At the LAK on r²SCAN+rVV10 geometries level, hexagonal 2H-MoS2 (P63/mmc) with Mo sites 4.17% occupied by Os (7.7×10²⁰ dopants/cm³) (bulk layered host, neutral dopants in periodic supercell geometry, lattice held at undoped r2SCAN+rVV10 values, site sym. mm2, w/o SOC) (remark: not checked against measurements) shows a doping shift of the fourth-lowest component of the split conduction band edge of 0.258 eV and a spectral-weight fraction of the fourth-lowest CBM-derived level of 8 %.